Simulation summary

With r²SCAN+rVV10, we obtain for InTe in P4/nmm, No. 129 a magnetic moment of 0.00 μB/atom.

With r2SCAN meta-GGA, we obtain for Ta2O5 in Cmmm, No. 65 a magnetic moment of 0.00 μB/atom.

With DFT (PBE), we obtain for PdO2 in R-3m, No. 166 a magnetic moment of 0.00 μB/atom.

Calculations on TaCsS3 in P6_3/mmc, No. 194 with r2SCAN meta-GGA yield a magnetic moment of 0.00 μB/atom.

Calculations on LiRbS in P4/nmm, No. 129 with r2SCAN meta-GGA yield a magnetic moment of 0.00 μB/atom.

With r²SCAN+rVV10, we obtain for KI3Cl2 in P2/c a magnetic moment of 0.00 μB/atom.

With r²SCAN+rVV10, we obtain for Co2Sc in Fd-3m, No. 227 a magnetic moment of 0.69 μB/atom.

Calculations on CaPbS2 in R-3m with r²SCAN+rVV10 yield a magnetic moment of 0.00 μB/atom.

With r²SCAN+rVV10, we obtain for ordered InSe0.5S0.5 in C2, No. 5 a magnetic moment of 0.00 μB/atom.

Calculations on RbBr2 in I4/mmm, No. 139 with r²SCAN+rVV10 yield a magnetic moment of 0.00 μB/atom.

With r2SCAN meta-GGA, we obtain for BaF2 in P-62m a magnetic moment of 0.00 μB/atom.

With r2SCAN meta-GGA, we obtain for Pb2TlTe2Cl in I4/mmm, No. 139 a magnetic moment of 0.00 μB/atom.